| crystal | system | method | remark | energy of the final state relative to the neutral passivated site alone and an electron at the conduction edge of Si0.5Ge0.5 [eV] |
|---|---|---|---|---|
| SiO2 on Si0.5Ge0.5(001) strained to Si | Si dangling bond (backed by two Si and one Ge, a model of the Pb1 centre) near the interface, 1.0 Å into the Si0.5Ge0.5 from interface 1, total charge -1, reaction: Si-H → H in one of that atom's back bonds | HISS | one path at one site in one model; the bonds that change differ from those named; the same calculation in HSE06 missed its lab check | 2.26 |